Computed values

Crystal & System & Theory & Remark & Relative energy (polar phase set to zero) [meV per 8-atom cell] \\
\hline
an NbOI2-type monolayer of NbOCl2 & at +2% biaxial strain, in a form with no polar shift, on the polar form's lattice & HSE06 on r²SCAN+rVV10 geometries & not checked against measurements & 239.40 \\
monolayer NbOBr$_{2}$ in the NbOI$_{2}$ structure & biaxial strain ε = +4%, zero polar displacement, lattice fixed to that of the polar phase & LDA & not checked against measurements & 160.30 \\
an NbOI2-type monolayer of NbOI2 & at -2% biaxial strain, in a form with no polar shift, on the polar form's lattice & r2SCAN & not checked against measurements; it has no polar well & 0.0 \\